Computed values

Sn3NiSr (Cmmm) / r2SCAN / formation enthalpy: -0.44 eV per atom
Na3N (P6/mmm) / r2SCAN / formation enthalpy: 0.21 eV per atom
Rh3Ba4O10 (P21/c) / r2SCAN / formation enthalpy: -2.00 eV per atom
IrFeSb6 (C2/m) / r2SCAN+rVV10 / formation enthalpy: -0.17 eV per atom
SnZr5 (Cmmm) / r2SCAN / formation enthalpy: -0.25 eV per atom
RuI3Br (P21/m) / r2SCAN+rVV10 / formation enthalpy: -0.16 eV per atom
SnEu3I8 (R-3m) / r2SCAN+rVV10 / formation enthalpy: -1.51 eV per atom
C13H12HgN8 (P-1) / r2SCAN+rVV10 / formation enthalpy: 0.13 eV per atom